compound  symmetry  system  method  Curie-Weiss temperature by the fit to orders [K]
Ni2Mn3Ti3O12  R3  transition: Curie  r²SCAN+U fit to orders  -32